At the PBE level, Ge1 Ni6 Si5 [Pmm2, no. 25] (remark: doubtful: it includes the strain energy of another functional's geometry) shows a ΔEf of -0.38 eV/atom.
At the r2SCAN level, Co1 O1 Te1 Zn1 [R3m, no. 160] (remark: doubtful: it includes the strain energy of another functional's geometry) shows a ΔEf of -0.55 eV/atom.
At the PBEsol level, Ir3NiSi4 [R3] shows a ΔEf of -0.62 eV/atom.
According to PBE, L10 FeNi has a ΔEf of -0.07 eV/atom.
According to MACE-MPA-0 (machine-learned potential), a sheet of SnZrS4 has a ΔEf of -0.90 eV/atom.
According to MACE-MPA-0 (machine-learned potential), Mo1 Re1 Se4 [P-6m2, no. 187] (remark: doubtful: it includes the strain energy of another functional's geometry) has a ΔEf of -0.38 eV/atom.
According to PBEsol, Al3 As1 P2 [P3m1, no. 156] has a ΔEf of -0.52 eV/atom.
At the PBEsol level, Ca1 In2 Li1 [F-43m, no. 216] shows a ΔEf of -0.32 eV/atom.